## Pt(CH3)2(CO)2 adsorbed on Si-terminated PtSi(011) (axes b < a < c) carrying 5.7 preadsorbed I per nm², surface cell area 1.58 nm²
rev-vdW-DF2 results
remark: this method missed its lab check on clean surfaces; the surface itself rearranges; it may split as it lands; it binds differently on the clean surface
change in adsorption energy from the clean surface (positive if weaker): 0.92 eV

## AlH3(N(CH3)3) adsorbed on Al/Sc-terminated Al3Sc(111) precovered with 2.5 acac per nm², 2.03 nm² cell, acac: acetylacetonate
optB88-vdW//rev-vdW-DF2 results
remark: the same calculation in rev-vdW-DF2 missed its lab check on clean surfaces; it may split as it lands; an adsorbed state may be short-lived; the clean surface's cell may differ in width
change in adsorption energy from the clean surface (positive if weaker): 0.54 eV

## H2 on the (211) surface of iridium precovered with 9.1 hydrogen atoms per nm², surface cell area 1.09 nm²
rev-vdW-DF2 results
remark: this method missed its lab check on clean surfaces; an adsorbed state may be short-lived; it may split as it lands
change in adsorption energy from the clean surface (positive if weaker): -0.01 eV

## Ru(CH2CHCH2)2(cod) adsorbed on Ru(0001) precovered with 7.5 NH per nm², 1.59 nm² cell, cod: 1,5-cyclooctadiene
RPBE//rev-vdW-DF2 results
remark: the same calculation in rev-vdW-DF2 missed its lab check on clean surfaces; it may split as it lands; the layer has a lower arrangement that the search missed; it binds differently on the clean surface
change in adsorption energy from the clean surface (positive if weaker): 0.00 eV

## TaBr5 adsorbed on Br-precovered (6.5 nm⁻²) Si-terminated TaSi2(10-12), surface cell area 1.53 nm²
r²SCAN+rVV10//rev-vdW-DF2 results
remark: the same calculation in rev-vdW-DF2 missed its lab check on clean surfaces; an adsorbed state may be short-lived; the clean surface was searched harder than the layer; it binds differently on the clean surface
change in adsorption energy from the clean surface (positive if weaker): 1.67 eV

## OH adsorbed on Mo(110) precovered with 1.7 C6H6 per nm², 1.75 nm² cell
optB88-vdW//rev-vdW-DF2 results
remark: the same calculation in rev-vdW-DF2 missed its lab check on clean surfaces; the clean surface's cell may differ in width
change in adsorption energy from the clean surface (positive if weaker): 0.12 eV

## Si2H6 adsorbed on Ni/Si-terminated NiSi(111) precovered with 1.3 iPr-amd per nm², 1.54 nm² cell, iPr-amd: N,N'-diisopropylacetamidinate
r²SCAN+rVV10//rev-vdW-DF2 results
remark: the same calculation in rev-vdW-DF2 missed its lab check on clean surfaces; an adsorbed state may be short-lived; the clean surface's cell may differ in width; it binds differently on the clean surface
change in adsorption energy from the clean surface (positive if weaker): 0.16 eV

## WOF3 on Si-terminated tetragonal WSi2(112) in the presence of preadsorbed oxygen (12.1 × 10¹⁴ atoms/cm²), surface cell area 1.24 nm²
r²SCAN+rVV10//rev-vdW-DF2 results
remark: the same calculation in rev-vdW-DF2 missed its lab check on clean surfaces; the surface itself rearranges; the layer rearranges into a higher form than its reference, and a lower one may exist; an adsorbed state may be short-lived; may include a further rebuilding of the surface
change in adsorption energy from the clean surface (positive if weaker): 1.25 eV

## SiH3 adsorbed on Si-terminated tetragonal MoSi2(112) precovered with 3.6 (Cp) per nm², surface cell area 1.65 nm²
RPBE//rev-vdW-DF2 results
remark: the same calculation in rev-vdW-DF2 missed its lab check on clean surfaces; the layer rearranges into a higher form than its reference, and a lower one may exist; the search may have missed a lower arrangement of the layer; the clean surface's cell may differ in width
change in adsorption energy from the clean surface (positive if weaker): 0.99 eV

## CH3CHOH(ads) on Rh(111) (1.9 CH3C5H4/nm² preadsorbed), surface cell area 1.57 nm²
rev-vdW-DF2 results
remark: this method missed its lab check on clean surfaces; the clean surface's cell may differ in width
change in adsorption energy from the clean surface (positive if weaker): 0.14 eV

## Ti-precovered (17.6 atoms/nm²), Si-terminated C54-TiSi2(111) with adsorbed SiH3CH3, surface cell area 1.36 nm²
rev-vdW-DF2 results
remark: this method missed its lab check on clean surfaces; the program warned about an electronic state; an adsorbed state may be short-lived; it may split as it lands; it binds differently on the clean surface
change in adsorption energy from the clean surface (positive if weaker): -1.78 eV

## RhCl(CO)2 adsorbed on Al/Rh-terminated RhAl(110) precovered with 4.0 C2H5 per nm², 1.01 nm² cell
rev-vdW-DF2 results
remark: this method missed its lab check on clean surfaces; an adsorbed state may be short-lived; it may split as it lands
change in adsorption energy from the clean surface (positive if weaker): 0.30 eV